DFT results

Task: estimate the HSE06 result for the oxygen-vacancy–fluorine complex near the interface of o-HfO2(100) grown on a-SiO2 (0.7 Å deep in the o-phase HfO2, relative to interface 1) (remark: one site in one model; a metastable level; this method missed its lab check).
Answer: transition level above valence band of orthorhombic HfO2 (+1/0) 5.77 eV and transition level above valence band of orthorhombic HfO2 (0/-1) 5.73 eV